Computed values

[ωB97M-V//ωB97X-D3(BJ)] gas-phase dissociation ZrF4(NCMe)⁺ (rearranged) → ZrF3(NCMe)⁺ + F, NCMe: acetonitrile (remark: not checked against measurements): dissociation energy at 0 K = 1.24 eV
[r2SCAN+rVV10] atomic oxygen adsorbate on unpassivated Cu2O(111), 0.81/nm² coverage (remark: the gap nearly closes, so it's sensitive to the cell and method; the surface is metastable, as it has a lower form; a bond of the surface opens): nonlocal dispersion term of the adsorption energy = -0.01 eV, zero-point energy change on adsorption = 0.09 eV, highest harmonic wavenumber of the adsorbate = 628 cm-1
[DFT (r2SCAN)] heavily magnesium-doped ZnO (P63mc, 6.25% of the zinc replaced, 2.6×10²¹ dopant atoms/cm³), periodically doped with neutral impurities, r2SCAN cell parameters from before doping, excluding SOC (remark: not checked against measurements): dopant scattering potential for electrons (rms matrix element times cell volume, between states 0.60 Å⁻¹ apart and 1.05 eV from the band edge) = 24 eV Å³
[PBE0-D3(BJ)//ωB97X-D3(BJ)] dissociative electron attachment to gas-phase GeH(OH) yielding Ge(OH)⁻ + H (remark: not checked against measurements): thermochemical threshold energy at 0 K = 2.08 eV
[HSE06 on r2SCAN geometries] a-In–Ga–Zn–O with cation ratio In:Ga:Zn = 5:1:6, H atom (neighbours Zn at 1.58 Å (which has 3 O), In at 2.24 Å (3 O); nearest O at 2.40 and 2.73 Å) at an O vacancy holding one H (charge -1; as H on metal; the missing O was bonded to 2 In and 2 Zn; nearest metals Zn at 1.8 Å, In at 2.0 Å, Zn at 2.3 Å, In at 2.7 Å and In at 3.7 Å) (remark: such values missed their lab check, which had only other elements; a learned potential made the glass; it may ionize in a larger cell; metals trap two of the electrons, and in HSE06 such forms are almost never as stable as charge +1): quadrupole coupling C_Q of ²H = 0.058 MHz, field-gradient asymmetry η = 0.30
[r2SCAN ΔSCF] amorphous InZnO_x (In/Zn = 5/1), O atom (neighbours In at 2.07 Å (which has 6 O), In at 2.07 Å (5 O), In at 2.11 Å (6 O)), pristine structure from quench run 1 (remark: not checked against measurements; a learned potential made the glass): core-level O 1s binding-energy shift (relative to its element's mean in the defect-free film) = -0.34 eV
[DFT (r2SCAN)] reduced-density amorphous InGaZnO4 (ρ = 5.53 g cm⁻³), Ga atom (with a share of the trapped electrons; neighbours O at 1.81, 1.91 and 1.96 Å; nearest metal In at 2.60 Å; 1.54 Å from the defect) at an O vacancy (charge 0; the missing O was bonded to 1 In and 2 Ga; nearest metals Ga at 1.5 Å, In at 1.7 Å, Ga at 2.5 Å, Zn at 3.3 Å and In at 3.4 Å) (remark: such values missed their lab check; a learned potential made the glass): quadrupole coupling C_Q of ⁷¹Ga = -25.2 MHz, field-gradient asymmetry η = 0.46
[LAK + Landauer transport] 3 atomic planes of B1 TaN(111), Ta-terminated, between CsCl-type RuAl(110) electrodes, films in order from the bottom, supercell of 8/12/8 surface cells, strained ≤ 3% to match, close-packed rows of each film at 7° then 7° to those of the film below (remark: the same calculation in r2SCAN missed its lab check on sharp joins of pure metals; an idealized interface): specific resistance = 3.04 fΩ m², mean electron reflection probability = 80.5 %, Landauer conductance per area = 0.2650 ×10¹⁵ S/m²
[r2SCAN+rVV10] Si-doped monoclinic HfO2 (P21/c) with 6.25% of cation sites substituted, lattice-matched to the polar phase's (111) plane under -2% biaxial strain, own minimum-energy orientation, cation disorder from a single Hf30Si2O64 SQS (remark: the monoclinic phase is strongly distorted): density = 9.863 g/cm³, effective polar phonon frequency = 311 cm-1
[hybrid DFT (HSE06)] V_O–H complex near the a-Al2O3/a-InGaZnO4 interface, z = 6.4 Å into amorphous InGaZnO4, with z = 0 at interface 1 (remark: one site in one model; the passivant doesn't stay bonded at the defect): net spin moment (charge state +3) = 0.00 μB, length of the H atom's shortest bond, to O (charge state +3) = 0.977 Å, intrinsic atomic orbital (IAO) charge of the H atom (charge state +3) = 0.39 e
[DFT (r2SCAN)] a-In–Ga–Zn–O with cation ratio In:Ga:Zn = 2:2:1, Ga atom (bonded to 4 O; 2.80 Å from the defect) at interstitial H (charge -1; as a hydroxyl; nearest metals Zn at 2.5 Å, Ga at 2.5 Å, In at 2.7 Å, Ga at 2.8 Å and Ga at 2.8 Å) (remark: not checked against measurements; a learned potential made the glass; metals trap two of the electrons, and in HSE06 such forms are almost never as stable as charge +1; without the cell's charged background, about 0.2 eV higher per unit of positive charge; with the core hole its sign may differ): initial-state Ga 1s binding-energy shift (relative to its element's mean in the defect-free film) = -0.06 eV, initial-state Ga 1s binding-energy shift (relative to the same atom without the defect) = -0.06 eV
[DFT (r2SCAN)] gallium mononitride, nitrogen self-interstitial, Cs geometry, charge q = 0: bond length N-N (at the defect) = 1.351 Å, net spin moment = 1 μB